formula; system; functional; ⁶⁹Ga quadrupole coupling constant [MHz]; Voronoi spin population of the atom [electrons]
GaN; Si substituting for N, charge 0, spin 1/2, about C1 symmetry, nucleus: Ga with 3 N at 1.93 to 1.96 Å and 1 Si at 2.23 Å, 2.23 Å from the atom with the most spin; DD-PBE0 on HSE06 geometries; 12.0; 0.037